We ran r²SCAN+rVV10 on Ti3Pt4Sb4 (space group I-42m) and found that its bulk modulus is 138 GPa.

When Ni3 Sc1 (space group Pmc2_1, No. 26) is calculated with r2SCAN, the bulk modulus is 158 GPa.

We ran r2SCAN on K3Cu2Au12 (space group Cmmm) and found that its bulk modulus is 77 GPa.

When B6 Sn1 (space group R-3m, No. 166) is calculated with r2SCAN, the bulk modulus is 115 GPa.

When Cu1 Ge2 Hf2 Se6 (space group Pmn2_1, No. 31) is calculated with r²SCAN+D4, the bulk modulus is 33 GPa.

We ran r2SCAN on Mg8 N16 Sc1 Zr7 (space group P-42m, No. 111) and found that its bulk modulus is 195 GPa.

When Sc3Al (space group Pm-3m) is calculated with r2SCAN, the bulk modulus is 65 GPa.

We ran r²SCAN+U on Cu1 Na2 O8 V2 (space group P2_1, No. 4) and found that its bulk modulus is 40 GPa.

When Na2MgSnSe4 (space group I-42m) is calculated with PBEsol, the bulk modulus is 28 GPa.

We ran r²SCAN+U+rVV10 on NiMoO4 (nickel(II) molybdate) (space group R-3, No. 148) and found that its bulk modulus is 53 GPa.

When Ir1 Mg1 O4 (space group P2_1/c, No. 14) is calculated with r2SCAN, the bulk modulus is 167 GPa.

When Sn2Se3 (tin sesquiselenide) (space group R-3m, No. 166) is calculated with r²SCAN+rVV10, the bulk modulus is 31 GPa.

We ran r2SCAN on Ca2Al2Ge2Te (space group R-3m) and found that its bulk modulus is 56 GPa.

We ran r2SCAN on Mo3 O8 Zn2 (space group P6_3mc, No. 186) and found that its bulk modulus is 192 GPa.

When Al3 C3 Pr1 (space group P-6m2, No. 187) is calculated with r2SCAN, the bulk modulus is 156 GPa.

When Ca4 Li4 S5 Si2 (space group P-3m1, No. 164) is calculated with r2SCAN, the bulk modulus is 56 GPa.

When Al1 Cs2 Mo4 Ni1 O16 (space group P-1, No. 2) is calculated with r²SCAN+U, the bulk modulus is 17 GPa.

We ran r2SCAN on N2 O2 Re1 Si1 Zn1 (space group P-4m2, No. 115) and found that its bulk modulus is 245 GPa.

When Ca1 Ni4 Sn1 (space group F-43m, No. 216) is calculated with r2SCAN, the bulk modulus is 132 GPa.

We ran r2SCAN on Al1 O3 Rb3 (space group P2_1/c, No. 14) and found that its bulk modulus is 33 GPa.

When Ba2 Ni1 O4 (space group I4/mmm, No. 139) is calculated with r2SCAN, the bulk modulus is 97 GPa.

When B7 Bi1 O12 (space group P1, No. 1) is calculated with r2SCAN, the bulk modulus is 31 GPa.

As measured, PbO2 (Pnma) has a bulk modulus of 225 GPa (PbCl2 type). When PbO2 (plumbic oxide) (space group Pnma, No. 62) is calculated with r2SCAN, the bulk modulus is 41 GPa.

When N1 Na2 Rh1 (space group Immm, No. 71) is calculated with r2SCAN, the bulk modulus is 61 GPa.